Computed values

PdPt2Br6 (C2/c) was studied in r²SCAN+rVV10, where its formation enthalpy equals -0.27 eV atom⁻¹. Within r2SCAN, Au8In2Sb (C2/m, no. 12) is found to have a formation enthalpy of -0.04 eV atom⁻¹. Within r2SCAN, Ta2CrSi6 (C222, no. 21) is found to have a formation enthalpy of -0.33 eV atom⁻¹. Cu8TeS5 (F-43m, no. 216) was studied in r2SCAN, where its formation enthalpy equals -0.17 eV atom⁻¹. Cs2Hg3S4 (Ibam, no. 72) was studied in r²SCAN+rVV10, where its formation enthalpy equals -0.75 eV atom⁻¹. BaFeCd2H8 (P-3m1, no. 164) was studied in r2SCAN, where its formation enthalpy equals -0.17 eV atom⁻¹. Within r2SCAN, YMg2Pd5 (I4/mmm, no. 139) is found to have a formation enthalpy of -0.78 eV atom⁻¹. Within r²SCAN+rVV10, CsCdAsSe3 (P21/c) is found to have a formation enthalpy of -0.76 eV atom⁻¹. RaHfS3 (Pm-3m, no. 221) was studied in r²SCAN+rVV10, where its formation enthalpy equals -2.13 eV atom⁻¹. Within r²SCAN+rVV10, Ba4Sn2Bi5 (P2/m, no. 10) is found to have a formation enthalpy of -0.82 eV atom⁻¹. Zr12InAl3 (P4/mmm, no. 123) was studied in r2SCAN, where its formation enthalpy equals -0.31 eV atom⁻¹. Hf2VPt9 (P4/mmm, no. 123) was studied in r2SCAN, where its formation enthalpy equals -0.93 eV atom⁻¹.